Computed values

Task: estimate the DFT-PBEsol result for a neutral Cr-on-As antisite defect in Cr2SrAs2 [I4/mmm, #139] (vs. pure elements, 25 atoms/cell) (remark: not the ground state; doubtful).
Answer: ΔE_f 2.7 eV